pristine Mo(110), Cl atom (in ClMoO; bonded to Mo, and to Mo of the surface) of reacted MoOCl4 (split into ClMoO (on Mo) and 3 × Cl (on Mo)), surface coverage 0.89 nm⁻² by r2SCAN on r2SCAN+rVV10 geometries (remark: other products may be lower) -> ground-state partial charge on Cl from Bader analysis -0.62 e, Q$_{Bader}$ of Cl (final state, incl. core-hole charge) -0.07 e, increase in the adsorbate's Bader electron population with the core hole (an overestimate of the charge transfer) 0.72
bare Ru(0001), Cl atom (bonded to 3 Ru of the surface; one of 2 alike) of reacted Cl2 (split into 2 × Cl (on Ru)), coverage 0.99 per nm² by r2SCAN on r2SCAN+rVV10 geometries (remark: other products may be lower) -> ground-state partial charge on Cl from Bader analysis -0.47 e, Q$_{Bader}$ of Cl (final state, incl. core-hole charge) -0.03 e, increase in the adsorbate's Bader electron population with the core hole (an overestimate of the charge transfer) 0.58, highest minus lowest initial-state Cl 2p3/2 core-level shift (CLS) among like atoms 0.05 eV
bare W(110), Cl atom (bonded to 3 W of the surface) of reacted HCl (split into Cl (on W) and H (on W)), coverage 0.88 per nm² by r2SCAN on r2SCAN+rVV10 geometries (remark: other products may be lower) -> ground-state partial charge on Cl from Bader analysis -0.63 e, Q$_{Bader}$ of Cl (final state, incl. core-hole charge) -0.12 e, increase in the adsorbate's Bader electron population with the core hole (an overestimate of the charge transfer) 0.49
a-HfO$_{2}$ (6.7 OH/nm²), Cl atom (in ClF, which has no bond to the surface; bonded to F) of reacted ClF3 (split into ClF (with no bond to the surface) and 2 × F (on Hf)), surface coverage 0.84 nm⁻² by r2SCAN on r2SCAN+rVV10 geometries (remark: one small patch, and a learned potential made the glass; other products may be lower; less sure, as electrons probably drifted into a level that the hole pulls down) -> Q$_{Bader}$ of Cl (final state, incl. core-hole charge) 0.71 e, increase in the adsorbate's Bader electron population with the core hole (an overestimate of the charge transfer) 0.34
a-InGaZnO$_{4}$ (6.9 OH/nm²), Cl atom (in Cl3HOTa; bonded to Ta) of the adsorbed product of the step O-TaCl4* + H2O → O-TaCl3(OH)* + HCl (earlier: TaCl5 binds at O-H and loses Cl as HCl), surface coverage 0.86 nm⁻² by r2SCAN on r2SCAN+rVV10 geometries (remark: one small patch, and a learned potential made the glass; the surface is metastable, as it has a lower form; the product may have lower forms) -> ground-state partial charge on Cl from Bader analysis -0.58 e, Q$_{Bader}$ of Cl (final state, incl. core-hole charge) 0.10 e, increase in the adsorbate's Bader electron population with the core hole (an overestimate of the charge transfer) 0.20
clean RuAl(110) surface, Cl atom (bonded to Al and 2 Ru of the surface) of reacted BCl3 (split into BCl2 (on Ru) and Cl (on Al and Ru)), surface coverage 1.00 nm⁻² by r2SCAN on r2SCAN+rVV10 geometries (remark: other products may be lower) -> ground-state partial charge on Cl from Bader analysis -0.62 e, Q$_{Bader}$ of Cl (final state, incl. core-hole charge) -0.11 e, increase in the adsorbate's Bader electron population with the core hole (an overestimate of the charge transfer) 0.56
bare Rh(111), Cl atom (bonded to 3 Rh of the surface) of adsorbed atomic Cl, coverage 1.01 per nm² by r2SCAN on r2SCAN+rVV10 geometries -> ground-state partial charge on Cl from Bader analysis -0.40 e, Q$_{Bader}$ of Cl (final state, incl. core-hole charge) -0.01 e, increase in the adsorbate's Bader electron population with the core hole (an overestimate of the charge transfer) 0.61
clean NiSi(010) (Pnma setting, b the shortest axis), Cl atom (bonded to Si of the surface; Cl-surface Si 2.18 Å) of reacted GeCl4 (split into Cl3Ge (on Ni and Si) and Cl (on Si)), surface coverage 0.89 nm⁻² by r2SCAN on r2SCAN+rVV10 geometries (remark: the thin slab distorts; the surface is metastable, as it has a lower form; other products may be lower) -> ground-state partial charge on Cl from Bader analysis -0.69 e, Q$_{Bader}$ of Cl (final state, incl. core-hole charge) -0.09 e, increase in the adsorbate's Bader electron population with the core hole (an overestimate of the charge transfer) 0.55
Si(100)-(2×1) with the dangling bond of every dimer atom saturated by one H, Cl atom (bonded to Si of the surface; one of 2 alike) of reacted Cl2 (split into 2 × Cl (on Si)), surface coverage 0.85 nm⁻² by r2SCAN on r2SCAN+rVV10 geometries (remark: other products may be lower) -> ground-state partial charge on Cl from Bader analysis -0.76 e, Q$_{Bader}$ of Cl (final state, incl. core-hole charge) -0.02 e, increase in the adsorbate's Bader electron population with the core hole (an overestimate of the charge transfer) 0.23
hydroxylated monoclinic ZrO$_{2}$($\bar{1}$11) surface (4.5 bridging OH/nm²), Cl atom (bonded to Zr of the surface) of reacted Cl2 (split into Cl (on Zr) and ClHO (with OH from the slab, on Zr)), surface coverage 0.75 nm⁻² by r2SCAN on r2SCAN+rVV10 geometries (remark: other products may be lower) -> ground-state partial charge on Cl from Bader analysis -0.70 e, Q$_{Bader}$ of Cl (final state, incl. core-hole charge) 0.02 e, increase in the adsorbate's Bader electron population with the core hole (an overestimate of the charge transfer) 0.29
4H-silicon carbide, chlorine-oxygen pair (Cl$_\text{C}$–O$_\text{i}$), 4H polytype, charge +1, on the C site with 4 Si at 1.89 Å, atom: Cl with 2 Si at 2.04 to 2.10 Å and 1 O at 2.23 Å, part of the defect by r2SCAN -> ground-state q$_{Bader}$(Cl) -0.92 e
silanol-terminated SiO$_{2}$ (α-cristobalite, (101) face) with 4.9 single ≡Si–OH sites per nm², Cl atom (in CHCl3MoO2; bonded to Mo; Cl-Mo 2.29 Å; one of 2 alike) of the adsorbed product of the step O-MoCl4* + HCOOH → O-MoCl3(O2CH)* + HCl (earlier: MoCl5 binds at O-H and loses Cl as HCl), surface coverage 0.61 nm⁻² by r2SCAN on r2SCAN+rVV10 geometries (remark: the product may have lower forms) -> ground-state partial charge on Cl from Bader analysis -0.42 e, Q$_{Bader}$ of Cl (final state, incl. core-hole charge) 0.12 e, increase in the adsorbate's Bader electron population with the core hole (an overestimate of the charge transfer) 0.16
bare AlN(10-10), Cl atom (bonded to Si, and to Al of the surface) of intact adsorbed SiMe3Cl, coverage 1.08 per nm² by r2SCAN on r2SCAN+rVV10 geometries (remark: at best metastable, as a reacted form is lower) -> ground-state partial charge on Cl from Bader analysis -0.82 e, Q$_{Bader}$ of Cl (final state, incl. core-hole charge) -0.08 e, increase in the adsorbate's Bader electron population with the core hole (an overestimate of the charge transfer) 0.13
pristine Co(0001), Cl atom (bonded to 3 Co of the surface) of reacted SiMe3Cl (split into C2H6Si (on Co), CH3 (on Co) and Cl (on Co)), surface coverage 1.19 nm⁻² by r2SCAN on r2SCAN+rVV10 geometries (remark: other products may be lower) -> ground-state partial charge on Cl from Bader analysis -0.57 e, Q$_{Bader}$ of Cl (final state, incl. core-hole charge) -0.06 e, increase in the adsorbate's Bader electron population with the core hole (an overestimate of the charge transfer) 0.58
Al$_{2}$O$_{3}$ (amorphous, 7.2 surface F per nm²), Cl atom (bonded to B, and to Al of the surface; Cl-B 1.88 Å, Cl-surface Al 2.59 Å) of intact adsorbed BCl3, surface coverage 0.90 nm⁻² by r2SCAN on r2SCAN+rVV10 geometries (remark: one small patch, and a learned potential made the glass; the surface is metastable, as it has a lower form; partly dissociated, with a bond stretched by over 18%; at best metastable, as a reacted form is lower; a bond of the surface opens) -> ground-state partial charge on Cl from Bader analysis -0.71 e, Q$_{Bader}$ of Cl (final state, incl. core-hole charge) 0.04 e, increase in the adsorbate's Bader electron population with the core hole (an overestimate of the charge transfer) 0.13
clean NiAl(110) surface, Cl atom (in Cl3Si; bonded to Si; one of 2 alike) of reacted SiCl4 (split into Cl3Si (on Al and Ni) and Cl (on Al and Ni)), surface coverage 1.08 nm⁻² by r2SCAN on r2SCAN+rVV10 geometries (remark: other products may be lower) -> ground-state partial charge on Cl from Bader analysis -0.75 e, Q$_{Bader}$ of Cl (final state, incl. core-hole charge) -0.05 e, increase in the adsorbate's Bader electron population with the core hole (an overestimate of the charge transfer) 0.65, highest minus lowest initial-state Cl 2p3/2 core-level shift (CLS) among like atoms 0.21 eV
bare C54-phase TiSi$_{2}$(001), Cl atom (bonded to Ti and Si of the surface) of reacted Si2Cl6 (split into Cl2Si2 (on Si and Ti), 3 × Cl (on Ti) and Cl (on Si and Ti)), surface coverage 0.64 nm⁻² by r2SCAN on r2SCAN+rVV10 geometries (remark: the thin slab distorts; the surface is metastable, as it has a lower form; other products may be lower) -> ground-state partial charge on Cl from Bader analysis -0.66 e, Q$_{Bader}$ of Cl (final state, incl. core-hole charge) -0.07 e, increase in the adsorbate's Bader electron population with the core hole (an overestimate of the charge transfer) 0.56
pristine Ir(111), Cl atom (in ClSi; bonded to Si) of reacted SiH3Cl (split into ClSi (on Ir) and 3 × H (on Ir)), surface coverage 0.98 nm⁻² by r2SCAN on r2SCAN+rVV10 geometries (remark: other products may be lower) -> ground-state partial charge on Cl from Bader analysis -0.73 e, Q$_{Bader}$ of Cl (final state, incl. core-hole charge) -0.06 e, increase in the adsorbate's Bader electron population with the core hole (an overestimate of the charge transfer) 0.81
2H-tungsten disulfide, chlorine-vacancy pair (Cl$_\text{S}$–V$_\text{S}$), 2H polytype, at the measured lattice, charge +1, atom: Cl with 3 W at 2.43 Å, part of the defect by r2SCAN -> ground-state q$_{Bader}$(Cl) -0.50 e
bare CoSi2(111), ending in a Si-Co-Si trilayer, Cl atom (in ClHSi; bonded to Si) of reacted SiH2Cl2 (split into ClH2Si (on Co and Si) and Cl (on Co and Si)), coverage 0.91 per nm² by r2SCAN on r2SCAN+rVV10 geometries (remark: other products may be lower) -> ground-state partial charge on Cl from Bader analysis -0.74 e, Q$_{Bader}$ of Cl (final state, incl. core-hole charge) -0.05 e, increase in the adsorbate's Bader electron population with the core hole (an overestimate of the charge transfer) 0.64
β-Si$_{3}$N$_{4}$(0001) (6.0 NH$_{2}$/nm², 6.0 NH/nm²), Cl atom (bonded to Zr) of intact adsorbed ZrCl4, surface coverage 0.67 nm⁻² by r2SCAN on r2SCAN+rVV10 geometries -> ground-state partial charge on Cl from Bader analysis -0.61 e
monoclinic gallium oxide, carbon-chlorine pair (C$_\text{O}$–Cl$_\text{O}$), charge +1, on the O site with 3 Ga at 1.84 to 1.94 Å, atom: Cl with 3 Ga at 2.27 to 2.42 Å and 5 O at 2.84 to 2.92 Å, part of the defect by r2SCAN -> ground-state q$_{Bader}$(Cl) -0.64 e